Calculations on the band of the bend of OH bonded to Si (mixed with the Si-O stretch of OH bonded to Si; motion of the slab's own bonds; the higher in wavenumber of 2 such; 2 modes per cell) at the reacting site before the step O-SiMe3* + HfCl4 → O-HfCl3* + SiMe3Cl (earlier: SiMe3(NMe2) binds at O-H and loses NMe2 as HNMe2) on α-cristobalite SiO2(101) with 4.9 single silanols per nm² (1.6 nm² cell) with r²SCAN+rVV10 (remark: such values missed their lab check in r2SCAN+rVV10) yield a harmonic wavenumber of the band's lowest mode of 964 cm-1 and a harmonic wavenumber of the band's highest mode of 984 cm-1.